[r2SCAN+rVV10 on rescaled rev-vdW-DF2 geometries] Si-terminated C49-TiSi2(021) with Mg in place of one Si atom 5.4 Å below the surface, axes a < c < b (remark: the same calculation in rev-vdW-DF2 missed its lab check on pure metals; the real surface would probably be partly covered by its own adatoms): substitution energy (Mg taken from solid Mg, Si returned to solid Si) = 1.26 eV